First-principles data

With DFT (r2SCAN), we obtain for a (113) slab of tetragonal Li3Mg2Zn2NbS8 [P-4, No. 81] (remark: perhaps lowered by a distortion) a surface energy of 0.5 J/m². Calculations on a (110) slab of tetragonal BaCdO [P4/nmm, No. 129] with DFT (r2SCAN) (remark: on (110), N next to Ba, H to Ba and O) yield a NH3 dissociation barrier relative to the adsorbed molecule at the r2SCAN level of 0.37 eV and an ETS(NH3 dissociation, r²SCAN) of -0.15 eV. Calculations on a (10-11) slab of rhombohedral Cu15O8 [R-3m, No. 166] with DFT (r2SCAN) yield an electron work function of 4.8 eV. Calculations on the (100) surface of BaPb2Hf2S7 [Cmc21] with DFT (r2SCAN) yield an ionization potential of 5.5 eV.